Calculated properties

Compound  Symmetry  System  Method  Remark  Heat of formation [eV atom⁻¹]
orthorhombic Ag2 Au2 Pd1  Pmmm  1 + 1 superlattice  r2SCAN meta-GGA  -  -0.11
hexagonal Al4 Ga1 Ge1 Mn2  P-6m2  1 + 1 superlattice  GGA-PBEsol  -  -0.17
monoclinic S3 Se3 Ta2 Te2  Pm  1 + 1 superlattice  r2SCAN meta-GGA  doubtful: it includes the strain energy of another functional's geometry  -0.52
orthorhombic Hf1 Nb2  Cmcm  -  r²SCAN+SOC  doubtful: it includes the strain energy of another functional's geometry  0.06
monoclinic Mo3 S2 Se4 Te2 W1  Pm  2 + 2 superlattice  r²SCAN+rVV10  doubtful: it includes the strain energy of another functional's geometry  -0.63
Y3PSb2  I4/mmm  -  PET-OMAD-S (machine-learned potential)  -  -1.31
monoclinic As1 O6 Sb1 U1  C2/m  2 + 2 superlattice  rVV10  -  -2.21
cubic Cu2 Nb1  Fd-3m  -  r2SCAN meta-GGA  doubtful  0.12